transformation of HF plus Hf(OH)3(NH2) into NH3 plus HfF(OH)3 under aqueous conditions, un-ionized molecules at 1 M in pure water, without explicit solvation by DLPNO-CCSD(T)/CBS//B3LYP-D4 plus ωB97M-V/SMD solvation (remark: checked against only a few measurements; the continuum hydrates HF too weakly) => Gibbs energy of reaction at 25 °C -124.9 kJ/mol
transformation of NH2OH plus SiH(SiH3)2(OSiH3) into Si(ONH2)(SiH3)2(OSiH3) plus H2 under aqueous conditions, un-ionized molecules at 1 M in pure water, without explicit solvation by ωB97M-V/C-PCM//B3LYP-D4 (remark: checked against only a few measurements) => Gibbs energy of reaction at 25 °C -70.9 kJ/mol